Bi2OS2 (P4/nmm, No. 129), temperature: 300, carriers: electrons, doping: 19 by AMSET in r2SCAN with spin-orbit coupling → AMSET thermopower at n = 10¹⁹ cm⁻³ and T = 300 K -249 uV/K